Q: What does RPBE ΔSCF on r2SCAN+rVV10 geometries give for a Mo atom (bonded to 4 N, and to 3 Mo of the surface) of intact adsorbed Mo(NMe2)4 on Mo(110) (clean surface) (surface coverage 0.89 nm⁻²) (remark: its lab check passed, but had no case like this; partly dissociated, with a bond stretched by over 18%; less sure for a transition metal in a compound)?
A: The Mo 3d5/2 BE (vs. EF, one-point calibration to experiment) is 228.21 eV and the XPS chemical shift of Mo 3d5/2 from the substrate component is 0.31 eV.

Task: estimate the PBEsol ΔSCF on r2SCAN+rVV10 geometries result for a Mo atom (in C8H19MoN2S; bonded to 2 N and S, and to O of the surface) of the adsorbed product of the step O-Mo(NtBu)2(NMe2)* + H2S → O-Mo(NtBu)2(SH)* + HNMe2 (earlier: Mo(NtBu)2(NMe2)2 binds at O-H and loses NMe2 as HNMe2) on α-cristobalite SiO2(101) surface with 4.9 single silanol groups per nm² (surface coverage 0.61 nm⁻²) (remark: its lab check passed, but had no case like this; its calibration, in a metal, may not carry over; the product may have lower forms; less sure for a transition metal in a compound).
Answer: Mo 3d5/2 binding energy (referenced to the vacuum level of the adsorbate-free surface, calibrated to one measured line) 235.88 eV